| Compound | Case | Method | Remark | Initial-state ΔBE(Ga 1s) vs. the Ga mean in the defect-free film [eV] | Ga 1s binding energy shift in the initial-state approximation, relative to the same atom without the defect [eV] |
|---|---|---|---|---|---|
| a-InGaZnO<sub>4</sub> at a low density of 4.75 g/cm³ | Ga atom (bonded to 4 O; 2.64 Å from the defect) at interstitial H (charge +1; as a hydroxyl; nearest metals Zn at 2.4 Å, Ga at 2.5 Å, Ga at 2.6 Å, In at 2.8 Å and In at 3.0 Å) | r2SCAN | not checked against measurements; a learned potential made the glass; includes a lasting rearrangement of the glass; without the cell's charged background, about 0.2 eV higher per unit of positive charge; with the core hole its sign may differ | 0.27 | 0.16 |